First-principles data

compound; symmetry; system; method; remark; result; experiment
BiAsSe3; R3m; -; rev-vdW-DF2; -; ΔH_f -0.2 eV per atom; -
lithium iron niobium oxide (Li3FeNbO5); P-1, triclinic; -; r²SCAN+U; -; smaller of the donor d-orbital contribution to the VBM and the acceptor d-orbital contribution to the CBM 63 %; -
Te4Se5; C2, monoclinic; -; r²SCAN+rVV10; -; ΔH_f 0.0 eV per atom; -
rubidium thallium lead oxide (RbTlPbO2); P2_1/c, monoclinic; -; r2SCAN; -; magnetic moment per atom 0.0 μ_B/atom; -
copper nickel oxide (CuNiO2); P2_1/m, monoclinic; -; r2SCAN; -; theoretical smallest direct band-gap energy E_g,dir 0.88 eV; -
calcium nickel germanide (CaNiGe); P2_13, cubic; -; r2SCAN; -; ΔH_f -0.6 eV per atom; -
K2BaSbH; P4/mmm, tetragonal; -; HSEsol; -; mean atomic volume 30 Å3/atom; -
MgSiO3 (magnesium metasilicate); Pnma, orthorhombic; -; PBE; -; B_0 229 GPa; bulk modulus 261 GPa (orthorhombic perovskite)
Na3CaZnFe3O8; P-4, tetragonal; -; r2SCAN; -; ΔH_f -1.9 eV per atom; -
calcium iron oxide (Ca2FeO4); Pbca, orthorhombic; double counting: following, kelvin: 600; PBEsol+DMFT at 600 K; -; magnetic-ion contribution to the states at the poorer edge of that gap 0.0 %; -
cesium lithium zinc sulfide (CsLiZnS2); I-4m2, tetragonal; -; DD-RSH-CAM with spin-orbit coupling; -; theoretical energy band gap 4.8 eV; -
PH4Cl3; Cm, monoclinic; spin-restricted; r²SCAN+D4; -; theoretical energy band gap 5.2 eV; -
calcium iron osmium boride (CaFe2Os2B4); P-4, tetragonal; -; PBE; -; "D_calc 9.12 g/cc; energy of cohesion 6.28 eV per atom; density of states at the Fermi energy 0.30 per eV per atom"; -
silver manganese gallium telluride (Ag2MnGaTe4); P222_1, orthorhombic; -; r2SCAN; -; theoretical energy band gap 0.0 eV; -
rubidium sodium lead selenide (RbNaPb2Se3); P-1, triclinic; -; r2SCAN; -; magnetic moment per atom 0.0 μ_B/atom; -
magnesium nickel carbide (MgNi2C); P4/mmm, tetragonal; double counting: fixed, kelvin: 600; PBEsol+DMFT at 600 K with a fixed double counting; -; magnetic-ion PDOS normalized to the total DOS at the poorer DMFT gap edge (0 when the gap is absent or determined by a wide band) 0.0 %; -
iron palladium indium nitride (Fe6PdInN2); Fm-3m, cubic; -; r2SCAN; the magnetic order is undecided; magnetic moment per atom 1.6 μ_B/atom; -
ordered Cs0.5K0.5PdF3; Fm-3m, cubic; -; r2SCAN; -; mean atomic volume 16 Å3/atom; -
intermetallic ScMgRuCu; F-43m, cubic; -; r2SCAN; -; B_0 114 GPa; -
strontium lanthanum osmium oxide (Sr2LaOsO6); Pc, monoclinic; -; r2SCAN; -; magnetic moment per atom 0.0 μ_B/atom; -
Li4CoCl6F; F-43m, cubic; -; HSE06; -; theoretical energy band gap 3.0 eV; -
niobium molybdenum oxide (NbMo3O11); Cm, monoclinic; -; r2SCAN; -; "D_calc 4.45 g/cc; energy above the convex hull of competing phases 23 meV atom⁻¹; energy of cohesion 5.90 eV per atom; density of states at the Fermi energy 0.19 per eV per atom"; -
Cs4CoSe2I2; Immm; -; r²SCAN+rVV10; -; magnetic moment per atom 0.0 μ_B/atom; -
gadolinium lutetium sulfide (GdLu3S6); P2_1/m, monoclinic; -; r2SCAN; -; "D_calc 6.54 g/cc; energy above the convex hull of competing phases 3 meV atom⁻¹; energy of cohesion 5.81 eV per atom"; -